Simulation summary

clean Cu(111), reaction [C6H13S]* + HfCl4 → Cl* + [C6H13S]HfCl3 at a full inhibitor layer of hexanethiol (bound by HexSH → C6H13S* + ½ H2; 6.1 per nm²), less one molecule per cell,, 1.48 nm² cell, gas at 10 Pa; transition-state theory on rev-vdW-DF2//r²SCAN+rVV10 (remark: not checked against measurements; from a constrained structure, not a true saddle; the products lie above the transition state; the top may be a constrained point on the way into the layer; with estimated vibrations); Arrhenius activation energy of the reaction from the adsorbed state (250 °C): 1.31 eV; log10 of the rate constant of the reaction from the adsorbed state in s⁻¹ (250 °C): -0.6; log10 of the reaction probability per collision (250 °C): -14.0
amorphous InZnO_x (In/Zn = 1/1), O atom (bonded to 2 In and 2 Zn at 1.97 to 2.09 Å), defect-free, quenched sample 2; LAK on r²SCAN geometries (remark: such values missed their lab check; a learned potential made the glass); quadrupole coupling C_Q of ¹⁷O: -1.17 MHz
amorphous oxide with a metal composition of In:Ga:Zn = 1:3:2, H atom (neighbours Ga at 1.69 Å (which has 3 O), In at 1.98 Å (4 O); nearest O at 2.69 and 2.77 Å) at an O vacancy holding one H (charge +1; as H on metal; the missing O was bonded to 2 In, 1 Ga and 1 Zn; nearest metals Ga at 1.7 Å, In at 2.1 Å, In at 2.6 Å, Zn at 2.6 Å and Ga at 3.7 Å); HSE06 on r²SCAN geometries (remark: such values missed their lab check, which had only other elements; a learned potential made the glass); quadrupole coupling C_Q of ²H: 0.063 MHz; field-gradient asymmetry η: 0.35
beta-Si3N4, defect pair of a Si-on-N antisite and a N vacancy (Si_{N}–V_{N}), charge -2, on the N site with 3 Si at 1.73 to 1.74 Å; r²SCAN (remark: such values missed their lab check); initial-state N 1s binding-energy shift from the perfect crystal (one atom 3.6 Å from the defect's centre): -0.90 eV; initial-state N 1s binding-energy shift from the perfect crystal (one atom 3.7 Å from the defect's centre): -0.99 eV; initial-state N 1s binding-energy shift from the perfect crystal (one atom 3.8 Å from the defect's centre): -0.76 eV; initial-state N 1s binding-energy shift from the perfect crystal (one atom 3.9 Å from the defect's centre): -0.75 eV; initial-state N 1s binding-energy shift from the perfect crystal (one atom 4.1 Å from the defect's centre): -1.45 eV; initial-state N 1s binding-energy shift from the perfect crystal (one atom 4.4 Å from the defect's centre): -0.86 eV
low-density a-InGaZnO4 model with ρ = 4.75 g·cm⁻³, O atom (neighbours Ga at 1.84 Å (which has 3 O), Zn at 1.84 Å (3 O), In at 2.07 Å (5 O); 2.57 Å from the defect) at an O vacancy holding one H (charge +1; as H on metal; the missing O was bonded to 1 Ga and 3 Zn; nearest metals Ga at 1.7 Å, Zn at 2.0 Å, Zn at 2.3 Å, Zn at 2.6 Å and Ga at 3.8 Å); LAK ΔSCF on r²SCAN geometries (remark: not checked against measurements; a learned potential made the glass; without the cell's charged background, about 0.2 eV higher per unit of positive charge); core-level O 1s binding-energy shift (relative to its element's mean in the defect-free film): 0.23 eV
V_O + N near the interface of a-Al2O3 on a-InGaZn4O7, 6.4 Å into the amorphous InGaZn4O7 from interface 1; r²SCAN (remark: one site in one model; a metastable level in HSE06; the glass itself may hold the carrier; the same calculation in HSE06 missed its lab check); transition level above valence band of amorphous InGaZn4O7 (0/-1): 0.25 eV
isolated Co adatom at the B-type step (triangular microfacet) on Rh(111); transition-state theory on r²SCAN+rVV10 with PBEsol's prefactor (remark: this method missed its lab check on barriers; the slab's magnetism may be an artefact; only a scale, as the barrier is under 3 kT); rate per path of hopping on the terrace (400 °C): 1.6e+11 s⁻¹
polar orthorhombic (Pca21) HfO2 with Co on 6.25% of the cation sites and compensating vacancies on 3.12% of the O sites, stress-free, one quasi-random Hf30Co2O62 cell; r²SCAN+rVV10; mean static permittivity (at fixed strain): 20.7; static permittivity along the long axis a (at fixed strain): 18.6; static permittivity along b (at fixed strain): 21.5; static permittivity along the polar axis c (at fixed strain): 21.9